Computed values

The (110) surface plane of cubic cesium protactinium oxide (CsPaO3) (Pm-3m) was studied in r2SCAN, where its E_surf equals 0.87 J m-2.
tetragonal praseodymium bismuth telluride (Pr2BiTe) (I41/amd) was studied in r²SCAN+rVV10 (remark: 4f levels left out), where its calculated electronic band gap equals 0.00 eV.